First-principles data

1. Mo2AlC MAX phase in P63/mmc, interstitial P: r2SCAN binding energy Eb of one inserted P atom -2.20 eV, ΔV on adding one P atom 19.4 Å^3, total magnetic moment of the cell with one extra P atom relative to the pristine cell 0.00 μ_B
2. MgPt2 in Fd-3m: r2SCAN D_calc 13.35 g cm⁻³, energy relative to competing phases 150 meV atom⁻¹, atomization energy per atom 4.92 eV/atom, DOS(EF) 0.65 per eV per atom
3. AgBi4Te7 in P-3m1, No. 164, neutral v_Te: r2SCAN+rVV10 vacancy-induced change in total magnetic moment 0.00 μ_B
4. CdCsLuTe3 in Cmcm, No. 63: a fit to the RPA's screening (on r2SCAN's bands) screening parameter μ 1.17 Å⁻¹
5. Bi4Sc5Te (310) surface in I4/m, No. 87: r2SCAN+rVV10 electron work function 3.87 eV
6. YPdGa2 in Cmcm, (010) surface: r2SCAN r²SCAN ΔE_ads(H) -0.20 eV, r²SCAN ΔE_ads(S) -2.23 eV, E_ads(H) − E_ads(S) (r2SCAN) 2.03 eV
7. Ca2CdSe3 in P3m1, No. 156: r2SCAN+rVV10 atomic volume 32.6 A^3/atom
8. Hf3O8Si (100) surface in I-42m, No. 121: r2SCAN specific surface energy 1.53 J m⁻²